Simulation summary

With G0W0@r2SCAN (with r2SCAN's spin-orbit coupling added), we obtain for Li2GeO3 (space group No. 36) a computed G0W0+SOC direct–fundamental gap difference of 0.03 eV. Calculations on chalcopyrite BeGeAs2 with G0W0@r2SCAN (with r2SCAN's spin-orbit coupling added) yield a computed G0W0+SOC direct–fundamental gap difference of 0.37 eV.